DFT results

Within r²SCAN+rVV10 with HSE06 band edges, interstitial Ca in Ca4Bi2O (I4/mmm) (in the growth that favours it most) (remark: further charges may be stable) is found to have a formation energy with the Fermi level at midgap of 1.32 eV.

a tetragonal Bi₂O₂Se(103)/rhombohedral GeSb₂Te₄(0001) stack was studied in r²SCAN+rVV10 with HSE06 band edges (remark: this method missed its lab check), where its conduction-band edge of Bi₂O₂Se above that of GeSb₂Te₄ equals -0.07 eV.

CaTiPt (P4/nmm) was studied in r²SCAN, where its platinum electric field gradient (Vzz) equals -17.5 ×10²¹ V/m² and its EFG asymmetry parameter η at the Pt site equals 0.00.

Within r²SCAN, a neutral Ga vacancy in ScPdPtGa (F-43m) (Ga-rich) (remark: ends as Pd on Ga's site beside a vacancy of Pd) is found to have a change in total magnetic moment of 0.0 μ_B.

Cs₆Br₅ (C2/m) was studied in r²SCAN+rVV10 shifted to the HSE06 gap, where its n(589 nm) at 24° from the a axis equals 1.19, its refractive index along the b axis at 589 nm equals 1.22 and its n at 589 nm along the indicatrix axis 44° from the crystallographic c axis equals 1.36.

Within HSE, Zn migration by the interstitial mechanism in ZrO2 (P42/nmc) (tetragonal, charge +2) (remark: r2SCAN's barrier changed by +0.35 eV from the smaller supercell to the larger, so it may not be converged in the cell's size; With this defect the whole of the smaller supercell can distort from the tetragonal structure, and fall in r2SCAN by 0.3 eV) is found to have a migration barrier in all three dimensions of 2.44 eV.

Ba2In4GaAl3 (P-4m2) was studied in r²SCAN, where its C44 equals 20.1 GPa.

Within r²SCAN, gold-197 Mössbauer spectra of AuCrSnS₃ (Cmcm) is found to have a quadrupole splitting ΔEQ of Au of -4.40 mm/s, a gold electric field gradient (Vzz) of -41.4 ×10²¹ V/m² and an EFG asymmetry parameter η at the Au site of 0.12.

The 193Ir Mössbauer spectrum of Ru7IrO16 (Immm) was studied in r²SCAN, where its quadrupole splitting ΔEQ of Ir equals -3.48 mm/s, its iridium electric field gradient (Vzz) equals -20.2 ×10²¹ V/m² and its EFG asymmetry parameter η at the Ir site equals 0.86.

Within r²SCAN+rVV10, Cu₂HgSnTe₂S₂ (Fmm2) is found to have a mercury electric field gradient (Vzz) of -5.31 ×10²¹ V/m² and an EFG asymmetry parameter η at the Hg site of 0.09.

V₂Ru₃In (P4/mmm) was studied in r²SCAN with spin–orbit coupling, where its magnetic anisotropy energy density equals 0.14 MJ/m³ and its magnetocrystalline anisotropy energy equals 0.038 meV per magnetic atom.

Sc2Au (Pnma) was studied in r²SCAN, where its lowest plasmon energy ħω_pl equals 12.27 eV.